Calculations on monoclinic Co2 Ni8 Rh1 (C2/m) (under biaxial strain of -2.4% in the (010) plane) with MS-B86bl yield a magnetic moment per atom of 0.9 μB/atom.